DFT results

HSE06 (partly with r2SCAN force constants) + T-matrix and Boltzmann transport run on 3C-SiC (space group F-43m), Cl on C's site, charge +1, no free-carrier scattering, 1e20 defects/cm³ (remark: the same calculation in r2SCAN missed its lab check on dopants that give free carriers; the defect's scattering is probably a little low; may not be converged in the phonon mesh; from a small supercell, whose images affect the defect strongly) finished: lattice thermal conductivity at 300 K (free paths limited by boundaries to 20 nm) = 29.4 W/(m K), lattice thermal conductivity at 300 K (free paths limited by boundaries to 100 nm) = 62.3 W/(m K), lattice thermal conductivity at 300 K (free paths limited by boundaries to 1000 nm) = 108 W/(m K)